Simulation summary

CdGeBr4 (C2/m) | LDA (VWN) | effective mass of electrons 0.43 m0
Mg2NbRh4In (P4/mmm), Ge_In, substitution level 1/4 | r2SCAN | unit-cell edge length a 4.373 Å | length of lattice vector c 6.353 Å | average nearest-neighbor distance at the 14-coordinate dopant site 2.854 Å | relative change in volume per atom -1.351 %
Ba4La3YTe8 (R-3m), Sr_Ba (site 1 of 2), substitution level 1/8 | r2SCAN | unit-cell edge length a 9.358 Å | length of lattice vector c 23.63 Å | average nearest-neighbor distance at the 6-coordinate dopant site 3.437 Å | relative change in volume per atom -0.743 %
Rh2Ni2AsP (P4mm), Bi substituting for As, 1 in 4 | HSE06 (remark: doubtful: it includes the strain energy of another functional's geometry) | substitution energy E_sub 2.24 eV
Cu2ZnSiS4 (Pmn21), Pt substituting for Zn, 1 in 4 | PBEsol | computed maximum gap around the Fermi energy 1.077 eV | computed energy separation between the highest filled and lowest empty states 0.000 eV; vs measured: undoped Cu2ZnSiS4 (orthorhombic, wurtzite-derived, Pmn21): band gap = 3.04 eV
Y4N2S2Se (C2/m) | HISS | computed bandgap 2.70 eV
chalcopyrite ZnSnP2 (I-42d) | r2SCAN | unit-cell edge length a 5.652 Å | length of lattice vector c 11.31 Å; vs measured: a = 5.651, c = 11.302 Å (chalcopyrite, ordered, X-ray diffraction)
Sc2Pt2Ga, (100) film, approximately 8 Å thick, indexed in the ordered unit cell, with Al on the outermost Ga sites | optPBE-vdW | computed bandgap 0.00 eV
(100) Hf2Zn2Ga surface (P4/mbm), slab thickness = 12.8 Å | LDA | E_vac − EF 3.48 eV
güggenite (MgCu2O3), Na_Cu, Na doping level: 25% | PBEsol+DMFT | maximum long-time d-shell magnetic moment in the paramagnetic phase 0.587 μ_B | maximum equal-time d-shell moment 0.915 μ_B
(010) Hf2CuGe surface (P21/m), slab thickness = 5.6 Å | PBEsol | E_vac − EF 3.93 eV
(100) Ca2Ag3In2 surface (C2/m), slab thickness = 15.3 Å | LDA | DOS near EF (about ±0.2 eV) 0.576 states/eV per atom